Calculated properties

When Cd4SeTe3 (space group Cm) (Cm order with 46% unlike pairs) is calculated with PET-OMat-S (machine-learned potential), the relative energy vs. the Cm ordering with 42% heteroatomic pairs is -2.037 meV atom⁻¹.

We ran PBEsol on MgO₄Zn₃ (space group Cc, monoclinic) and found that its relative energy vs. the Cm ordering with 42% heteroatomic pairs is -0.175 meV atom⁻¹.